Calculated properties

Calculations on a (310)-oriented surface of cubic TiNb3N4 (Pm-3m) with r2SCAN (remark: perhaps lowered by a distortion) yield a surface energy γ of 1.7 J m-2.

With r2SCAN, we obtain for the (11-2) surface of Zr4PtSi4 (C2/m) a surface energy γ of 1.9 J m-2.

Calculations on a (10-13)-oriented surface of trigonal AlCr7O12 (P3) with r2SCAN+U (remark: may be polar) yield a surface energy γ of 1.7 J m-2.

Calculations on a (100)-oriented surface of cubic Sc4C3 (I-43d) (alternate slab termination) with r2SCAN+rVV10 (remark: may be polar) yield a surface energy γ of 2.3 J m-2.

Calculations on a (011)-oriented surface of monoclinic Ca2PdWO6 (P21/c) with r2SCAN yield a surface energy γ of 0.9 J m-2.

Calculations on the (101) surface of BiTaCl8 (Pnma) with r2SCAN+rVV10 yield a surface energy γ of 0.1 J m-2.

With r2SCAN+rVV10, we obtain for the (110) surface of Mg4Si2O7(NH2)(OH) (Cm) a surface energy γ of 0.7 J m-2.

Calculations on a (110)-oriented surface of tetragonal La9Co2Bi9 (I4/mmm) with PBEsol yield a surface energy γ of 0.5 J m-2.

Calculations on a (105)-oriented surface of tetragonal Be13C5N2 (I-4m2) with r2SCAN yield a surface energy γ of 1.7 J m-2.

With r2SCAN, we obtain for a (100)-oriented surface of cubic TiWMn2 (Fm-3m) (treated as non-magnetic) a surface energy γ of 3.9 J m-2.

Calculations on a (105)-oriented surface of orthorhombic ordered Ta0.25Nb0.75BeB (Pmm2) with r2SCAN yield a surface energy γ of 3.7 J m-2.

Calculations on a (0001)-oriented surface of trigonal BaBi2O6 (P-31m) with r2SCAN (remark: perhaps lowered by a distortion) yield a surface energy γ of 1.5 J m-2.

With r2SCAN, we obtain for a (110)-oriented surface of tetragonal TiMnH (P4/mmm) a surface energy γ of 1.9 J m-2.

With r2SCAN, we obtain for the (112) surface of CaBe(CO3)2 (C2221) a surface energy γ of 0.5 J m-2.

With r2SCAN, we obtain for a (201)-oriented surface of orthorhombic NiPt (Pmma) a surface energy γ of 2.1 J m-2.

With r2SCAN, we obtain for a (001)-oriented surface of orthorhombic Rb3AsTeS3 (Pnma) a surface energy γ of 0.2 J m-2.

Calculations on a (10-11)-oriented surface of hexagonal BaAgAs (P-6m2) with r2SCAN yield a surface energy γ of 0.8 J m-2.

Calculations on a (113)-oriented surface of orthorhombic dimanganese boride (Fddd) with r2SCAN yield a surface energy γ of 2.7 J m-2.

Calculations on a (110)-oriented surface of tetragonal AgHg6AlTe8 (P-42m) with r2SCAN+rVV10 yield a surface energy γ of 0.3 J m-2.

With r2SCAN, we obtain for a (10-14)-oriented surface of dolomite-type SrMg(CO3)2 a surface energy γ of 0.5 J m-2.

Calculations on a (011)-oriented surface of orthorhombic Ti6Fe24AlSi17 (Immm) (treated as non-magnetic) with r2SCAN yield a surface energy γ of 2.9 J m-2.

Calculations on a (100)-oriented surface of tetragonal RbAgMoS4 (I-4) with r2SCAN+rVV10 yield a surface energy γ of 0.2 J m-2.

With PBEsol, we obtain for a (01-12)-oriented surface of rhombohedral Cr6CN3 (R3) (treated as non-magnetic) a surface energy γ of 2.4 J m-2.

Calculations on the (10-1) surface of BaSr5O6 (C2/m) with r2SCAN yield a surface energy γ of 0.6 J m-2.